When the (100) Cs2AgBiF6 surface in Fm-3m, cubic (against: InP) is calculated with HSE06, as a correction to r²SCAN+rVV10 (remark: about 1.3 eV more on a face of like energy), the HSE06-calculated ionization energy (IE) is 5.09 eV and the depth of the HSE06 conduction band minimum below the vacuum level is 0.79 eV.
When the (010) surface of Bi2S3 in Pnma (atoms: as cut) is calculated with HSE06, as a correction to r²SCAN+rVV10, the HSE06-calculated ionization energy (IE) is 5.71 eV and the depth of the HSE06 conduction band minimum below the vacuum level is 3.84 eV.
We ran HSE06, as a correction to r²SCAN+rVV10 on the (0001) beta-As2Te3 surface (against: water) and found that its HSE06-calculated ionization energy (IE) is 4.44 eV and its depth of the HSE06 conduction band minimum below the vacuum level is 4.16 eV.
When the (001) BiInTe surface in Pnma, orthorhombic is calculated with HSE06, as a correction to r²SCAN+rVV10, the HSE06-calculated ionization energy (IE) is 5.13 eV and the depth of the HSE06 conduction band edge below the vacuum level at the most stable surface is 4.17 eV.
We ran HSE06, as a correction to r²SCAN+rVV10 on the (100) Mg2GeO4 surface in Fd-3m, cubic and found that its HSE06-calculated ionization energy (IE) is 10.00 eV and its depth of the HSE06 conduction band edge below the vacuum level at the most stable surface is 4.72 eV.
When the (001) Ag2HgSiSe4 surface in I-42m, tetragonal is calculated with HSE06, as a correction to r²SCAN+rVV10, the HSE06-calculated ionization energy (IE) is 5.36 eV and the depth of the HSE06 conduction band edge below the vacuum level at the most stable surface is 4.33 eV.
We ran HSE06, as a correction to r²SCAN+rVV10 on the (001) Ba2CdGe2O7 surface in P-42_1m, tetragonal (atoms: as cut) and found that its HSE06-calculated ionization energy (IE) is 2.53 eV and its depth of the HSE06 conduction band minimum below the vacuum level is -2.14 eV.
We ran HSE06, as a correction to r²SCAN+rVV10 on the (130) post-perovskite CaPtO3 surface and found that its HSE06-calculated ionization energy (IE) is 5.19 eV and its depth of the HSE06 conduction band minimum below the vacuum level is 2.08 eV.